First-principles data

[PBE0-D3(BJ)/SMD//B3LYP-D4] reaction of SiH3-F with aqueous H3O⁺ that breaks the Si-F bond by acid hydrolysis, extra explicit waters: 3, etchant: 1 M, mechanism: associative (remark: this method missed its lab check; probably too high, as the hydronium must stay beside the bond): ΔG‡(25 °C, largest rise from reactants or any earlier minimum) = 70.1 kJ/mol, base-10 logarithm of the per-bond Eyring rate in s⁻¹ at 25 °C and an etchant concentration of 1 mol L⁻¹ = 0.5
[scalar-relativistic r²SCAN] isolated neutral Fe–Sr diatomic system, lowest electronic state found, unrestricted calculation: net number of unpaired electrons at 0.8 Å = 0.00, net number of unpaired electrons at 0.9 Å = 0.00, net number of unpaired electrons at 1 Å = 0.00, net number of unpaired electrons at 1.1 Å = 0.00, net number of unpaired electrons at 1.2 Å = 0.00, net number of unpaired electrons at 1.3 Å = 0.00
[HSE06] monoclinic ZrO2, Te-on-O substitution, on O bonded to 3 Zr at 2.09 Å on average, magnetization 0 μB per cell at charge 0 and 1 μB per cell at charge -1: acceptor ionization energy (0/−1) = 4.92 eV, transition level ε(0/−1) measured down from the CBM = 0.37 eV
[harmonic transition-state theory on RPBE//rev-vdW-DF2] the reaction SiF2* → SiF* + F* on Si-terminated PtSi(011) (axes b < a < c): base-10 logarithm of the forward reaction rate constant in s⁻¹ at 200 °C = 3.6, base-10 logarithm of the forward reaction rate constant in s⁻¹ at 300 °C = 5.2, base-10 logarithm of the forward reaction rate constant in s⁻¹ at 400 °C = 6.3, 300 °C reverse rate constant per site at unit coverages, log10(k/s⁻¹) = 2.7, log10 of the reaction probability per gas-surface collision at 300 °C = -0.2